r²SCAN run on 6R-calcium disilicide, started as R-3m (form 2) finished: D(E) averaged from about 0.2 eV below to about 0.2 eV above E_F = 0.146 states/eV per atom, energy per atom referenced to form 1 in space group R-3m = -2.32 meV atom⁻¹
PET-OMat-S (machine-learned potential) run on PbZrO3 (Amm2), -1.5% uniaxial strain along [010] finished: lowest Γ-point phonon frequency excluding acoustic modes (imaginary reported as negative) = -68.11 cm^-1
PET-OMAD-S (machine-learned potential) run on trigonal Sc2TaNbN4 (P3m1), P3m1 order with 30% unlike pairs finished: K_0 = 252 GPa
PBEsol run on marcasite-type RuP2 (Pnnm), +2% uniaxial strain along [100] (remark: without LO-TO splitting) finished: highest optical phonon frequency at Γ = 503 cm^-1
revPBE run on tetragonal IrCuAl4 (P4/mmm) finished: D(E) averaged from about 0.2 eV below to about 0.2 eV above E_F = 0.415 states/eV per atom
PBE run on monoclinic Ru2PtNiSi4 (Pm) finished: ρ = 8.562 g/cm3, avg. NN distance r_NN = 2.394 angstrom, unit-cell parameter a = 5.547 angstrom, cell parameter along the b axis = 3.128 angstrom, unit-cell edge length c = 6.351 angstrom, conventional unit cell angle β = 90.05 deg
PBE run on 2H-silver gallium oxide (P6_3/mmc) finished: calculated band gap = 0.59 eV; vs experiment: AgGaO2 (α, delafossite, R-3m): band gap = 2.38 eV
PBEsol run on monoclinic Ba2PbGeF12 (C2/m) finished: unit-cell parameter a = 6.514 angstrom, cell parameter along the b axis = 7.465 angstrom, unit-cell edge length c = 9.955 angstrom, ρ = 5.491 g/cm3, avg. NN distance r_NN = 2.049 angstrom, conventional unit cell angle β = 102.1 deg